DFT results

According to PBEsol, ordered VSn0.5Ge0.5 (#47) has a density ρ of 7.754 g cm⁻³, a mean NN distance of 2.629 Å, a lattice parameter a of 3.422 Å, a unit-cell parameter b of 3.991 Å, a lattice parameter c of 4.598 Å and an average distance from the Sn site to its 12 nearest neighbors of 2.846 Å.
At the PBE level, Na2CoSiO4 (C2/m) shows a density ρ of 4.124 g cm⁻³, a mean NN distance of 1.985 Å, a lattice parameter a of 10.71 Å, a unit-cell parameter b of 2.850 Å, a lattice parameter c of 5.296 Å and a β angle of the conventional unit cell of 101.0 °.
At the PBEsol level, ordered SnSe0.5Te0.5 (#123) shows a density ρ of 6.393 g cm⁻³, a mean NN distance of 3.066 Å, a lattice parameter a of 4.336 Å, a lattice parameter c of 6.134 Å and an average distance from the Sn site to its 6 nearest neighbors of 3.066 Å.
At the PBEsol level, NbAlC2 (#156) shows a density ρ of 5.072 g cm⁻³, a mean NN distance of 2.036 Å, a lattice parameter a of 3.420 Å, a lattice parameter c of 13.95 Å and an average distance from the Nb site to its first coordination shell of 2.128 Å.